interstitial H near the interface of SiO2 on Si0.5Ge0.5(001) strained to Si, 1.1 Å into the amorphous SiO2 from interface 2, bonded to 1 O at charge +1, bonded to 1 Si at charge -1 / hybrid DFT (HSE06) (remark: one site in one model) / net spin magnetic moment in charge state -1: 0.00 Bohr magnetons / d_min of the H atom (bond to Si, q = -1): 1.508 Å / net atomic charge on the H atom from IAO population analysis, charge state -1: -0.23 e
interstitial C near the interface of SiO2 on 4H-SiC(11-20), 2.5 Å into the amorphous SiO2 from interface 2, bonded to 2 O + 1 Si at charge +2, bonded to 2 O + 1 Si at charge -2 / hybrid DFT (HSE06) (remark: one site in one model; its rebonding leaves an atom further out short of a bond; the defect moves or rebonds away from this site) / net spin magnetic moment in charge state +2: 0.00 Bohr magnetons / d_min of the C atom (bond to O, q = +2): 1.188 Å / net atomic charge on the C atom from IAO population analysis, charge state +2: 0.33 e